At the r2SCAN+rVV10 shifted to the HSE06 gap level, ScTl2RbBr6 (space group R-3, No. 148) shows an ordinary refractive index at 589 nm of 1.99 and a refractive index for 589 nm light polarised parallel to the c-axis of 1.98.